Rb6Tl8O6Te in R-3; r²SCAN+rVV10; formation energy per atom: -0.92 eV/atom